Computed values

formula & case & theory & ⟨Ti–O⟩ [Å] & ⟨Ti–N⟩ [Å] & mean Ti···Ti distance of bridged pairs [Å] & minimum intermolecular C–H distance [Å] & closest intermolecular H···H contact [Å] & minimum intermolecular O–H distance [Å] \\
\hline
solid Ti2(C8H14NO2)2(OiPr)6 (C8H14NO2 has SMILES COCCN=C(C)C=C(C)[O-]) & 1-formula-unit primitive cell of a hypothetical P-1 molecular crystal, packed as in the analogous Zr compound & rev-vdW-DF2 & 1.969 & 2.235 & 3.380 & 2.67 & 2.23 & 2.62 \\